La at the Zr position (LaZr) in tetragonal zirconium silicate (ZrSiO4) (space group I41/amd) (charge +1, spin 1, about C1 symmetry, nucleus: Zr with 8 O at 2.05 to 2.31 Å, 2.11 Å from the atom with the most spin) was studied in HSE06 (remark: the defect's images may have set the spin's place), where its quadrupole coupling eQVzz/h of ⁹¹Zr equals -26.3 MHz, its field-gradient asymmetry η equals 0.65, its net spin on the atom (in its Voronoi cell) equals -0.014 electrons, its net s spin on the atom (in its PAW sphere) equals -0.002 electrons, its net p spin on the atom (in its PAW sphere) equals -0.001 electrons and its net d spin on the atom (in its PAW sphere) equals -0.010 electrons. Au on Si's site in TiSi2 (space group Cmcm) (the lowest of the inequivalent sites, rich limits set by the pure elements or spontaneous vacancies, ignoring other compounds) was studied in r2SCAN (remark: not checked against measurements), where its solution energy (Ti-rich, Au from bulk Au) equals -0.50 eV and its solution energy (Si-rich, Au from bulk Au) equals 0.21 eV. A surface Al atom (bonded to 7 Al, and to C of the adsorbate; 0.4 Å above the adsorbate-free surface's top heavy atom) beside intact adsorbed hexafluoroacetylacetone (enol) on bare Al(111) (coverage 0.91 per nm²) was studied in r2SCAN on r2SCAN+rVV10 geometries, where its Bader charge of Al (ground state) equals 0.64 e and its Bader charge of Al (with the core hole, counting its charge) equals -0.66 e. An O atom (bonded to 2 Al at 1.72 to 1.74 Å with an angle of 119°; 3.1 Å from the defect's centre; 1.6 Å into the amorphous Al2O3 from the interface) at an O dangling bond (backed by two Al) (charge -1; 1.1 Å into the amorphous Al2O3 from the interface) in a stack of amorphous Al2O3 on monolayer MoS2 was studied in r2SCAN ΔSCF on HSE06+D3(BJ) geometries (remark: atoms' shifts narrowly missed their lab check; one small model of the interface; includes a wider rearrangement of the stack), where its core-level O 1s binding-energy shift (relative to the same atom without the defect) equals -0.99 eV. Within optB88-vdW//rev-vdW-DF2, CH3CH2I* → C2H5* + I* on Rh(111) already carrying 9.9 × 10¹⁴ CO/cm² (simulation cell of 1.01 nm² in the surface plane) (remark: the same calculation in rev-vdW-DF2 missed its lab check on clean surfaces' barriers; any barrier to entering the layer is left out) is found to have an energy of the transition state relative to the gas-phase reactant of -0.01 eV. A defect pair of Nb at the Hf position and N at an interstitial site (Nb(Hf)–N(i)) in monoclinic hafnium oxide (space group P21/c) (charge -1, spin 1/2, about C1 symmetry, nucleus: O with 1 N at 1.43 Å, 1 Nb at 2.00 Å and 3 Hf at 2.44 to 2.86 Å, part of the defect, 2.0 Å from the atom with the most spin) was studied in PBEsol on HSE06 geometries (remark: this charge is never the stable one), where its isotropic ¹⁷O hyperfine coupling a equals -0.52 MHz, its axial ¹⁷O hyperfine coupling b (A∥ = a + 2b) equals 1.90 MHz, its quadrupole coupling eQVzz/h of ¹⁷O equals -11.0 MHz and its net spin on the atom (in its Voronoi cell) equals -0.001 electrons. Within rev-vdW-DF2//r2SCAN+rVV10, iPrOH adsorbed on α-cristobalite SiO2(101) with 4.9 F per nm² (0.61 intact molecules per nm²) (remark: not checked against measurements) is found to have an adsorption energy (negative if bound) of -0.44 eV. Interstitial vanadium diffusion in orthorhombic molybdenum mononitride (MoN) (space group Pnma) (cell edges ordered b < c < a) was studied in r2SCAN, where its Bader charge of V (at the transition state) equals 1.15 e, its magnetic moment of V (at the transition state) equals 0 μB, its relaxation volume (at the transition state) equals 19.0 Å³, its shortest V-N distance (at the transition state) equals 1.88 Å and its shortest V-Mo distance (at the transition state) equals 1.98 Å. Within r2SCAN+rVV10, a shorted capacitor of polar (Pca21) Hf0.5Zr0.5O2 (001) between W(110) electrodes (8 cation planes thick, ordered alloy, bcc W strained to fit the film, abrupt single-domain model, polarization counted from cubic fluorite, with V in place of all the outermost cations and 1/2 O added for each outermost cation at its top interface, polarized away from the top interface) (remark: not checked against measurements; sensitive to spin) is found to have a shift of the top interface's electron barrier from the stoichiometric interface's of 0.48 eV. Within RPBE on r2SCAN+rVV10 geometries, a hexagonal wurtzite Al0.67Sc0.33N(0001) slab between the Ti-terminated (111) surfaces of two TiN electrodes shorted together (8 cation planes thick, ordered alloy with zigzag chains of the rarer cation, rock-salt TiN strained to fit the film, single domain, with Al in place of the metal of the electrode's first plane at its top interface, polarized toward the top interface) (remark: not checked against measurements; the electrode is strained by up to 5.6%) is found to have a shift of the top interface's electron barrier from the unmodified interface's of -0.17 eV. Within r2SCAN with semicore states, an In atom (bonded to 6 O at 2.02 to 2.36 Å) in amorphous In-Ga-Zn oxide (In:Ga:Zn = 10:1:1) (defect-free, quenched sample 5) (remark: such values missed their lab check, which had only other elements; a learned potential made the glass) is found to have a quadrupole coupling C_Q of ¹¹⁵In of -330 MHz. The Ir_Cu + O_i defect complex in cubic copper (Cu) (space group Fm-3m) (supercell of 108 sites, pair distance 4.07 Å, 1 shared host neighbour, O with 6 neighbouring Cu) was studied in RPBE on rescaled r2SCAN geometries (remark: not checked against measurements), where its binding energy (positive if they attract) equals 0.002 eV. Within r2SCAN, Ni at the (11-23)[1-100] symmetric tilt grain boundary in hcp Ru (substituting for Ru, 1.21 solute atoms per nm²) is found to have a shortest Ni-Ru distance of 2.44 Å, a Bader charge of the Ni solute of -0.01 e and an expansion normal to the boundary, relative to the clean one of -0.03 Å. Ir at the Ti position (IrTi) in tetragonal strontium titanate (space group I4/mcm) (μ_tot(q = +1) = 2 μB, μ_tot(q = 0) = 1 μB) was studied in DD-r2SCAN + one-dimensional multiphonon theory with HSE06 coupling (remark: the carrier changes its orbital on the way; depends on the cell's size; may include a distortion of the host itself; from an extrapolated curve; other routes probably dominate; such values missed their lab check badly, and real capture can be far faster), where its direct multiphonon capture cross-section at 300 K (electron capture at charge +1) equals 8.4e-18 cm². Within DD-RSH-CAM, Br at the Sb position (BrSb) in tetragonal Al2SbAs (space group P-4m2) (chemically ordered alloy) (remark: a further charge may be stable) is found to have a highest stable charge of 2 e and a lowest stable charge of 0.00 e. Within LAK on r2SCAN geometries, hexagonal wurtzite CdS (P6₃mc) containing 5.5×10²⁰ Ga per cm³ on Cd sites, 2.78% of them (ordered doping with neutral centers, lattice parameters constrained to undoped r2SCAN+rVV10 values, excluding spin-orbit coupling) (remark: the same calculation in HSE06 missed its lab check) is found to have a Fermi level above the valence band edge of 2.809 eV, a rise of the absorption edge of 0.942 eV, an optical effective mass of the electrons of 0.387 m_e and a unscreened plasma energy of 1.41 eV.